formula, symmetry, case, method, theoretical smallest direct gap [eV]
orthorhombic Zn2Cd2SSeTe2, Amm2, "-2.4% (001) biaxial strain, out-of-plane dimension fixed", HSE06@PBE, 1.399